DFT results

Q: What does PBEsol give for Ge incorporated on the Si sublattice in platinum monosilicide (PtSi) (Pnma) (remark: not checked against measurements; the crystal distorts easily, so it may depend on the cell)?
A: The defect formation energy relative to the lowest-energy Ge site at the Pt-rich limit where a native defect becomes spontaneous is 0.00 eV, the defect formation energy relative to the lowest-energy Ge site at the Si-rich limit where a native defect becomes spontaneous is 0.00 eV and the defect formation energy relative to the lowest-energy Ge site, with chemical potentials halfway between their extremes is 0.00 eV.

Task: estimate the RPBE result for Ge incorporated on the Si sublattice in moly disilicide (MoSi2) (I4/mmm) (remark: not checked against measurements).
Answer: defect formation energy relative to the lowest-energy Ge site at the Mo-rich limit where a native defect becomes spontaneous 0.00 eV, defect formation energy relative to the lowest-energy Ge site at the Si-rich limit where a native defect becomes spontaneous 0.00 eV and defect formation energy relative to the lowest-energy Ge site, with chemical potentials halfway between their extremes 0.00 eV

Task: estimate the r²SCAN result for Ge incorporated on the vanadium sublattice in vanadium disilicide (VSi2) (P6_222) (remark: not checked against measurements).
Answer: defect formation energy relative to the lowest-energy Ge site at the V-rich limit where a native defect becomes spontaneous 5.63 eV, defect formation energy relative to the lowest-energy Ge site at the Si-rich limit where a native defect becomes spontaneous 0.37 eV and defect formation energy relative to the lowest-energy Ge site, with chemical potentials halfway between their extremes 3.00 eV